Simulation summary

Crystal; Space group; System; Method; Result
B3P2Sb; Imm2; +3.6% uniaxial strain along [100]; DFT-r2SCAN; "strain energy per atom 16.10 meV per atom; uniaxial stress (tension positive) 10.33 GPa"
VNbC2; P-6m2, No. 187; -; DFT-HSE06; E_form -0.41 eV atom⁻¹